Calculated properties

- Ga1 P2 Se3 Y6 (C2/m, #12): r²SCAN mean interband ε2 from 800 to 2500 nm 13
- LaRhSn5 (P4/mmm): r²SCAN nearest neighbours (Rh–Sn) 2.79 Å, nearest neighbours (La–Sn) 3.33 Å